Computed values

crystal  symmetry  theory  remark  formation energy [eV/atom]
ordered Ba0.875Sr0.125O  P-6m2  LAK  doubtful: it includes the strain energy of another functional's geometry  -2.8